First-principles data

Calculations on the recoil ejection of O from the surface of bare TiO2(110) (rutile) (outermost O atom with 2 O-Ti bonds to the surface, 8.89 eV recoil along the outward surface normal, 1.15 nm² cell, 0 K, single trajectory) with r2SCAN molecular dynamics yield a kinetic energy of the O along the normal (at 5.4 fs) of 6.92 eV, a kinetic energy of the O along the normal (at 12.06 fs) of 3.75 eV, a kinetic energy of the O along the normal (at 21.29 fs) of 1.99 eV, a kinetic energy of the O along the normal (at 31.62 fs) of 1.12 eV and a kinetic energy of the O along the normal (at 48.28 fs) of 0.61 eV.